DFT results

At the PBEsol on HSE06 geometries level, Ge on Al's site next to Hf on Al's site in wurtzite AlN in P63mc (charge -1, spin 1/2, about Cs symmetry) shows a net spin magnetization summed over all Al sites of 0.20 electrons, a net spin magnetization summed over all Ge sites of 0.17 electrons, a net spin magnetization summed over all Hf sites of 0.34 electrons and a net spin magnetization summed over all N sites of 0.30 electrons.
According to r²SCAN on HSE06 geometries, Si at the Al position paired with Zn at the Al position (SiAl–ZnAl) in corundum (alumina) (charge +1, spin 1/2, about C1 symmetry) has a net spin magnetization summed over all Al sites of -0.01 electrons, a net spin magnetization summed over all O sites of 0.87 electrons, a net spin magnetization summed over all Si sites of 0.00 electrons and a net spin magnetization summed over all Zn sites of 0.15 electrons.